Calculated properties

Al6CuRu2(100) surface (space group C2/m), 16.7 Å thick
functional: DFT-r2SCAN
surface energy γ: 1.70 J/m2

α-tin(II) oxide, two-dimensional crystal, layer count 1
functional: PBE+D3(BJ)
cleavage energy Ecl: 0.55 J/m2

Ge2STe(010) surface (space group Cm), 8.0 Å thick
functional: DFT (LDA)
CBM depth below vacuum: 4.32 eV

LaB6 (lanthanum hexaboride) (space group Pm-3m)
functional: WC
average DOS within approximately ±0.4 eV of the Fermi level: 0.127 states/eV per atom

AuSn2In2 (space group C222), As substituting for In (site 2 of 2), 25% As
functional: DFT (LDA)
average DOS within approximately ±0.4 eV of the Fermi level: 0.420 states/eV per atom

BiSbS2Te, sheet
functional: DFT-PBE
CBM depth below vacuum: 4.78 eV

NiFe2Ru(110) surface (space group P4/mmm), 8.4 Å thick
functional: LDA (VWN)
calculated VBM–CBM gap: 0.00 eV

Sn2ZrGeO8 (space group I-4), neutral Sn monovacancy (VSn) (4-fold site), 24-atom supercell, referenced to the pure elements
functional: DFT (LDA)
remark: doubtful: it includes the strain energy of another functional's geometry
formation energy E_f: 10.96 eV

CSi3 (space group R3m), Sb-for-C substitution (SbC), on 1 of 7 sublattice sites
functional: DFT-PBEsol
a-axis lattice constant: 3.502 Å
unit-cell edge length c: 17.65 Å
⟨d⟩ from the doped site to its 4 NNs: 2.579 Å
change in cell volume per atom: 10.28 %

Co7Ti4Ge6 (space group Im-3m), Ru-for-Co substitution (RuCo) (6-fold site), doped with 7.14% ruthenium
functional: PW91
remark: doubtful: the average over energy may be far from the value at the Fermi level itself, and can even change the other way
average DOS within approximately ±0.4 eV of the Fermi level: 0.521 states/eV per atom

tetragonal FeZr2(101) surface, 10.4 Å thick
functional: DFT (LDA)
remark: doubtful: it includes the strain energy of another functional's geometry
surface energy γ: 2.14 J/m2

AlInO3(10-10) surface (space group P63/mmc), 11.3 Å thick
functional: PET-OMAD-S (machine-learned potential)
surface energy γ: 1.10 J/m2